At the HISS level, interstitial hydrogen near the interface between amorphous ZrO2 and the underlying amorphous Al2O3 (on the a-ZrO2 side, 5.8 Å from interface 2, bonds: 1 O at charge +1, 2 Zr at charge -1) (remark: one site in one model; a metastable level in HSE06; the glass itself may hold the carrier; the H stays a proton, with its electrons on the stack's own atoms; the same calculation in HSE06 missed its lab check) shows an ε(+1/0) − E_VBM, a-ZrO2 of 5.27 eV.